According to DFT (r2SCAN), tellurium grain-boundary diffusion along the CSL Σ5 (310)[001] symmetric tilt boundary in face-centred cubic silver (remark: this method missed its lab check) has an energy penalty for substitutional occupancy by Te relative to its most stable state there of 0.00 eV, a relative energy of the substitutional Te–vacancy pair on Ag sites, referenced to the most stable Te state there of 0.21 eV and an excess energy of interstitial or interstitialcy Te over the most favorable Te state there of 0.24 eV.